Computed values

formula & case & theory & remark & +1/0 CTL referenced to the 4H-SiC VBM [eV] \\
\hline
regular C-C bond with an added Cl atom near the SiO2/polar-face 4H-SiC interface (model 4) & 1.1 Å from the SiO2/4H-SiC(0001) Si-face interface (interface 1), on the 4H-SiC side & TASK & one site in one model; a metastable level in HSE06; the passivant doesn't stay bonded at the defect; the defect moves or rebonds away from this site; the same calculation in HSE06 missed its lab check & 1.10 \\